Compound & Case & Theory & Remark & O 1s core-level binding energy (CLBE, from the surface's pre-adsorption vacuum level, aligned to one measured peak) [eV] & Binding energy offset of the oxygen 1s photoemission peak from the substrate's own peak [eV] \\
\hline
bare monoclinic HfO2(001) & surface O atom (bonded to 2 Hf, and to Cl of the adsorbate; 0.1 Å above the adsorbate-free surface's top heavy atom) beside intact adsorbed Cl2, coverage 0.95 per nm² & PBEsol ΔSCF on r2SCAN+rVV10 geometries & its lab check passed, but had no case like this; the surface is metastable, as it has a lower form; partly dissociated, with a bond stretched by over 18%; at best metastable, as a reacted form is lower; a bond of the surface opens & 536.90 & 0.71 \\
(101) surface of α-cristobalite SiO₂ with a single-silanol density of 4.9 nm⁻² & O atom (in C3H11AlNO3; bonded to O and Al; accepting an H bond from O) of the adsorbed product of the step O-AlH2(NMe3)* + O3 → O-AlH(NMe3)(OOOH)* (earlier: AlH3(NMe3) binds at O-H and loses H as H2), coverage 0.61 per nm² & HSE06 ΔSCF on r2SCAN+rVV10 geometries & its lab check passed, but had no case like this; the product may have lower forms; less sure, as electrons probably drifted into a level that the hole pulls down & 539.01 & 1.06 \\